{"compound": "a-SiO2 slab with 4.1 surface OH per nm²", "system": "reaction O-H* + MoCl5 → O-MoCl4* + HCl, 1.45 nm² cell, gas at 10 Pa", "method": "transition-state theory on r2SCAN+rVV10", "remark": "this method missed its lab check on sticking probabilities; a lower path may exist; one patch of a glass that a learned potential made; the slab has a lower form", "Arrhenius activation energy E_a with the adsorbed state as initial state, T = 250 °C [eV]": 0.61, "log10 of the frequency factor for reaction of the adsorbed molecule in s⁻¹ at 250 °C": 13.2, "log10 of the rate constant from the adsorbed state in s⁻¹ at 250 °C": 7.4, "common logarithm of the rate coefficient for the reverse process (per second) at 250 °C": 10.0, "base-10 logarithm of the reactive sticking coefficient, 250 °C": -1.0}
{"compound": "β-Si3N4(0001) surface with OH and NH densities of 6.0 and 6.0 nm⁻², respectively", "system": "reaction C3H9Si* + H2O → C3H10OSi + H* at a full inhibitor layer of (dimethylamino)trimethylsilane (bound by SiMe3(NMe2) + H* → SiC3H9* + C2H7N; 2.0 per nm²), 1.50 nm² cell, gas at 10 Pa", "method": "transition-state theory on optB88-vdW//r2SCAN+rVV10", "remark": "r2SCAN+rVV10 missed its lab check on layers' densities and losses; the slab has a lower form", "Arrhenius activation energy E_a with the adsorbed state as initial state, T = 250 °C [eV]": 1.44, "log10 of the rate constant from the adsorbed state in s⁻¹ at 250 °C": -2.1, "common logarithm of the rate coefficient for the reverse process (per second) at 250 °C": -1.3, "Arrhenius activation energy of the gaseous product's desorption step, 250 °C [eV]": 0.89, "log10 k in s⁻¹ for the product desorption step at 250 °C": 8.7, "base-10 logarithm of the reactive sticking coefficient, 250 °C": -15.3}